DFT results

SrSnO<sub>3</sub> (010) [Pnma] on KNbO<sub>3</sub> (100) [Amm2] by r2SCAN+rVV10 → work of separation per unit area 1.12 J m-2, smallest cross-interface atomic separation 2.11 angstrom, interface dipole barrier 2.53 eV
NbN (100) [Fm-3m] on Mo (100) [Im-3m] by r2SCAN+rVV10 → work of separation per unit area 5.95 J m-2, smallest cross-interface atomic separation 2.11 angstrom, contact potential difference V<sub>CPD</sub> -0.616 eV
LaN (100) [Fm-3m] on CuGaS<sub>2</sub> (101) [I-42d] by r2SCAN+rVV10 → work of separation per unit area 1.03 J m-2, smallest cross-interface atomic separation 1.90 angstrom, interface dipole barrier -1.70 eV
PtIn<sub>2</sub> (111) [Fm-3m] on Si (111) [Fd-3m] by r2SCAN+rVV10 (remark: this method failed a lab check: work of separation) → work of separation per unit area 2.17 J m-2
NdSe (100) [Fm-3m] on SrAgP (10-10) [P6<sub>3</sub>/mmc] by r2SCAN+rVV10 (remark: this method failed a lab check: work of separation) → work of separation per unit area 0.695 J m-2
YSi<sub>2</sub> (001) [I4<sub>1</sub>/amd] on MoS<sub>2</sub> (0001) [P6<sub>3</sub>/mmc] by r2SCAN+rVV10 (remark: this method failed a lab check: work of separation) → work of separation per unit area 0.347 J m-2
Ag<sub>5</sub>SbS<sub>4</sub> (010) [Cmc2<sub>1</sub>] on BaAgP (0001) [P6<sub>3</sub>/mmc], coincidence cell 2 by r2SCAN+rVV10 → work of separation per unit area 0.704 J m-2, smallest cross-interface atomic separation 3.12 angstrom, interface dipole barrier 3.03 eV
Li<sub>2</sub>Se (111) [Fm-3m] on Ba<sub>2</sub>ZrO<sub>4</sub> (001) [I4/mmm] by r2SCAN+rVV10 → work of separation per unit area 0.816 J m-2, smallest cross-interface atomic separation 1.78 angstrom, interface dipole barrier 0.865 eV
Mg<sub>3</sub>P<sub>2</sub> (100) [Ia-3] on Cu<sub>2</sub>CdSiTe<sub>4</sub> (001) [I-42m] by r2SCAN+rVV10 → work of separation per unit area 0.690 J m-2, smallest cross-interface atomic separation 2.21 angstrom, interface dipole barrier -1.00 eV
Tl (10-11) [P6<sub>3</sub>/mmc] on W (110) [Im-3m] by r2SCAN+rVV10 → work of separation per unit area 2.27 J m-2, smallest cross-interface atomic separation 2.97 angstrom, contact potential difference V<sub>CPD</sub> -1.24 eV
TiO<sub>2</sub> (100) [P4<sub>2</sub>/mnm] on LaAlO<sub>3</sub> (11-20) [R-3c] by r2SCAN+rVV10 → work of separation per unit area 2.39 J m-2, smallest cross-interface atomic separation 1.85 angstrom, interface dipole barrier 0.791 eV
Cmcm ZrGe2(001) on I-42d AgAlTe2(101) by r2SCAN+rVV10 (remark: this method failed a lab check: work of separation) → work of separation per unit area 0.844 J m-2
SiC (110) [F-43m] on Ba<sub>3</sub>SiO<sub>5</sub> (112) [I4/mcm] by r2SCAN+rVV10 → work of separation per unit area 0.866 J m-2, smallest cross-interface atomic separation 1.68 angstrom, interface dipole barrier 2.30 eV
Nd<sub>2</sub>O<sub>3</sub> (0001) [P-3m1] on BiVO<sub>4</sub> (110) [C2/c] by r2SCAN+rVV10 → work of separation per unit area 1.02 J m-2, smallest cross-interface atomic separation 2.12 angstrom, interface dipole barrier 0.347 eV
Fm-3m MgS(100) on R-3m TlBiS2(0001) by r2SCAN+rVV10 → work of separation per unit area 0.226 J m-2, smallest cross-interface atomic separation 3.11 angstrom, interface dipole barrier -0.127 eV
NaCl (100) [Fm-3m] on KMgF<sub>3</sub> (100) [Pm-3m] by r2SCAN+rVV10 → work of separation per unit area 0.776 J m-2, smallest cross-interface atomic separation 2.49 angstrom, interface dipole barrier 0.332 eV